Crystal; Space group; Method; Remark; ΔE_mix vs. Amm2 Hf3ZrN2 and Amm2 Hf3MoN2 [meV/atom]
Hf6ZrMoN4; Imm2; SevenNet-0 (machine-learned potential); doubtful: the cell and its end members may not have kept one structure; 22.51